| Compound | Symmetry | System | Theory | Remark | Result |
|---|---|---|---|---|---|
| SrNiCuSi | R3m | (11-20) surface, 4.0 Å film | optPBE-vdW | - | work function φ 3.54 eV |
| AlBNP | P3m1 | - | GW (G0W0 from PBEsol) | - | calculated band-gap energy 2.19 eV |
| UFe4Al8 | C2/m | neutral interstitial hydrogen (H_i), 26-atom cell, from the pure elements | DFT-LDA | doubtful: it includes the strain energy of another functional's geometry | defect formation enthalpy ΔH_f -0.39 eV |
| ordered PtS1.5Te0.5 | P1 | - | r²SCAN+D3(BJ) | - | a 3.678 Å; unit cell dimension b 6.322 Å; unit-cell edge length c 6.321 Å; mass per unit volume 8.482 g/cc; mean nearest-neighbor separation 2.433 Å; average bond length from S to its 3 closest atoms 2.422 Å |
| CdHg2Te3 (010) surface | Cc | 13.8 Å film | r2SCAN meta-GGA | - | E_vac − E_CBM 4.37 eV |
| La4IrRh3Au2 | Cm | - | r2SCAN meta-GGA | - | DOS within ~0.4 eV of E_F 0.599 states/eV per atom; modulus of rigidity (Hill average) 19.05 GPa; VRH-averaged elastic modulus E 52.85 GPa; ΔE_mix vs. Cmmm La2Rh2Au and Cmmm La2Ir2Au 1.212 meV atom⁻¹; Poisson's ratio (Voigt–Reuss–Hill average) 0.387; polycrystalline longitudinal sound velocity 3.158 km s⁻¹ |
| Ta3Nb4N7 | I4/mmm | - | vdW-DF-cx | doubtful: it includes the strain energy of another functional's geometry | heat of formation -1.20 eV/atom |
| Sn4GeTe5 | I4 | (100) surface, 4.9 Å film | HSE06 hybrid DFT | - | mean nearest-neighbor separation 2.819 Å; slab thickness d between the centres of the outermost atoms 3.883 Å; minimum nearest-neighbour distance 2.462 Å |